Simulation summary

Within r²SCAN, the thorium magnesium silicide ThMg2Si2 (space group No. 123) is found to have a theoretical density of 5.41 g cm⁻³, a ΔE vs. competing phases of -26 meV per atom, a cohesive energy per atom of 4.19 eV atom⁻¹ and an electronic density of states at the Fermi level N(EF) of 0.36 per eV per atom.
La2AsSe (space group No. 123) was studied in r2SCAN+rVV10, where its net spin moment equals 0.00 μ_B/atom.
The (001) facet of Sc2Au intermetallic (space group No. 62) was studied in DFT-LDA, where its WF equals 3.30 eV.
Within r2SCAN+rVV10, Ba2CuO2Cl (space group No. 166) is found to have a net spin moment of 0.00 μ_B/atom.
Ca15PdS16 (space group Im-3m) was studied in r²SCAN, where its G equals 42 GPa and its Young's modulus equals 104 GPa.
Zn16AsS15 (space group No. 217) was studied in HSE, where its net spin moment equals 0.00 μ_B/atom.
Within r²SCAN, FeGa3 intermetallic (space group No. 136) is found to have a theoretical density of 7.12 g cm⁻³ and a cohesive energy per atom of 3.39 eV atom⁻¹.
Heusler ScAu2In was studied in r²SCAN, where its E_f equals -0.69 eV atom⁻¹.
Sc2Au3 intermetallic (space group No. 139) was studied in r²SCAN, where its E_f equals -0.86 eV atom⁻¹.
The (131) facet of lanthanum rhodium germanide LaRhGe2 (space group No. 63) was studied in r2SCAN+rVV10, where its WF equals 3.83 eV.
Within r²SCAN, Zn16SeS15 (space group No. 217) is found to have a G of 35 GPa and a Young's modulus of 92 GPa.
Within r2SCAN+rVV10, BaIr2Ge2 (space group I4/mmm) is found to have an E_f of -0.69 eV atom⁻¹.
Within r²SCAN, the (211) facet of cerium magnesium silicide CeMg2Si2 (space group No. 123) is found to have a surface energy σ of 1.20 J/m².
Within r²SCAN, the (001) facet of yttrium magnesium silicide YMg2Si2 (space group No. 123) is found to have a surface energy σ of 1.11 J/m².
Within r²SCAN, the (112) facet of Y2Ir2Cd intermetallic (space group No. 71) is found to have a surface energy σ of 1.22 J/m².
Within r2SCAN+rVV10, Au2ZrAl intermetallic (space group No. 225) is found to have a bulk modulus B0 of 156 GPa.
SrRhSn2 intermetallic (space group No. 63) was studied in r2SCAN+rVV10, where its mean atomic volume equals 24.0 Å³/atom.
Within r2SCANh, Ga15SbN16 (space group No. 156) is found to have a calculated Eg (with SOC) of 1.60 eV, a theoretical density of 6.19 g cm⁻³ and a ΔE vs. competing phases of 122 meV per atom.
Within r2SCAN+rVV10, the (111) surface of ScIn3 (space group I4/mmm) is found to have a surface energy σ of 1.05 J/m².
Tl2WO4 (space group P-3m1) was studied in r²SCAN, where its mean atomic volume equals 20.0 Å³/atom.
Within r2SCAN+rVV10, a (111)-oriented full-Heusler LiRhGa2 surface (alternative slab cut) is found to have a surface energy σ of 1.23 J/m².
MgCu26 (space group Fm-3m) was studied in r²SCAN, where its bulk modulus B0 equals 155 GPa.
In experiments on InP (F-43m), the band gap is 1.3 eV (sphalerite), the band gap is 1.34 eV (zinc blende, 300 K) and the density is 4.79 g/cm³ (300 K). Within HSE06+D3, zinc-blende InP (space group No. 216) is found to have a calculated Eg^dir of 1.59 eV, a calculated Eg (with SOC) of 1.56 eV, a theoretical density of 4.88 g cm⁻³ and a ΔE vs. competing phases of -197 meV per atom.
ScAu2Ga (space group Fm-3m) was studied in r²SCAN, where its E_f equals -0.63 eV atom⁻¹.
Within r2SCAN+rVV10, a (112)-oriented tetragonal TaNi3 surface (treated as non-magnetic) is found to have a WF of 5.02 eV.
Ga27As26N (space group F-43m) was studied in r²SCAN, where its G equals 48 GPa and its Young's modulus equals 119 GPa.
The (116) surface of LiSn3 (space group I4/mmm) was studied in r2SCAN+rVV10, where its WF equals 3.99 eV.
the yttrium gallium bromide YGaBr (space group No. 164) was studied in r2SCAN+rVV10, where its mean atomic volume equals 25.7 Å³/atom.
HfSi31 (space group I-43m) was studied in r²SCAN, where its theoretical density equals 2.64 g cm⁻³, its ΔE vs. competing phases equals 127 meV per atom and its cohesive energy per atom equals 4.65 eV atom⁻¹.
Lu2Ir2Al intermetallic (space group No. 71) was studied in r²SCAN, where its E_f equals -1.05 eV atom⁻¹.
When TiB2 (P6/mmm) is measured, the band gap is 0 eV (a metal, no gap). Within r2SCAN+rVV10, hexagonal TiB2 is found to have a calculated Eg of 0.00 eV.
wolframite-type ScTaO4 (space group No. 13) was studied in GW (G₀W₀@r2SCAN), where its calculated Eg equals 6.32 eV.